PET-MAD-S 1.6 (machine-learned potential) run on 1T-rhodium ditelluride, biaxial ε_∥ = +2.4%, (0001) plane (remark: without LO-TO splitting) finished: top optical phonon = 177 cm⁻¹